First-principles data

Within PBE+D3(BJ), Bi2Sb2Se3TeS2 in #6 is found to have a formation energy referenced to the R3m phases of Bi2Sb2Se3Te3 and Bi2Sb2Se3S3 of 4.446 meV atom⁻¹.